[r2SCAN+rVV10] hydroxylated α-cristobalite SiO2(101) (single silanols, 4.9 OH/nm²), gain peak (mostly the symmetric C-H stretch of CH3 bonded to N) in the infrared difference spectrum (after less before, reacting groups only, field normal to the surface, 20 cm-1 line width) of the step La-O-H* + Hf(NMe2)4 → La-O-Hf(NMe2)3* + HNMe2 (earlier: LaCp3 binds at O-H and loses Cp as CpH, then H2O replaces the grafted group's Cp with OH, releasing CpH (twice)), 1.6 nm² supercell (remark: not checked against measurements; other bonds also changed, which the equation doesn't show; the product may have lower forms): IR intensity gain per cell, expressed as a single line of equal peak height = 72 km/mol